Calculated properties

theta-Al2O3 in C2/m, vacancy of O next to a vacancy of O, charge +1, spin 1/2, on the O site with 3 Al at a mean 1.83 Å and the O site with 3 Al at a mean 1.79 Å, about C1 symmetry, nucleus: Al with 5 O at 1.84 to 1.98 Å, 3.32 Å from the atom with the most spin / PBEsol on HSE06 geometries (remark: this charge is never the stable one) / e²qQ/h of ²⁷Al: 8.26 MHz / local spin population from Voronoi analysis: 0.130 electrons
wurtzite AlN, chromium replacing aluminum (Cr(Al)), charge 0, spin 3/2, about Cs symmetry, nucleus: Al with 4 N at 1.89 to 1.90 Å, 3.11 Å from the atom with the most spin, mean of 2 alike / PBEsol on HSE06 geometries / e²qQ/h of ²⁷Al: 2.03 MHz / local spin population from Voronoi analysis: 0.011 electrons